| compound | theory | adatom–Nb bond length (shortest) at the lowest-barrier diffusion transition state [Å] | height above the topmost atom of the clean surface at the saddle point of the lowest-barrier hop [Å] | QTAIM (Bader) charge at the saddle point of the lowest-barrier hop [e] | absolute value of the Hirshfeld-projected spin moment on the adatom, easiest-hop TS [μ_B] |
|---|---|---|---|---|---|
| a single Pt adatom on Nb(110) | r2SCAN+rVV10 | 2.49 | 1.91 | -1.02 | 0.00 |